Formula, Space group, Method, Remark, ρ [g/cc], Average nearest-neighbor distance [Å], Lattice parameter a [Å], Unit-cell parameter c [Å], ⟨d⟩ from the Ta site to its 12 NNs [Å]
TaFeIr2, I-4m2, r²SCAN, not the ground state, 17.67, 2.687, 3.800, 8.086, 2.745